With r2SCAN ΔSCF on r2SCAN+rVV10 geometries, we obtain for a Sn atom (in C7H19N2Sn; bonded to 2 N and C, and to 2 O of the surface) of the adsorbed product of the step O-H* + Sn(iPr)(NMe2)3 → O-Sn(iPr)(NMe2)2* + HNMe2 on ZnO(0001) (wurtzite, hydroxylated, 5.6 bridging OH/nm²) (0.92 nm⁻² coverage) (remark: its lab check passed, but had no case like this; the slab has an unscreened polarization field; the slab's own field lowers the top's lines by roughly 0.2 eV against the substrate's; its calibration, in a metal, may not carry over; the product may have lower forms) a BE(Sn 3d5/2) relative to E_vac of the surface prior to adsorption (single-line experimental calibration) of 489.46 eV.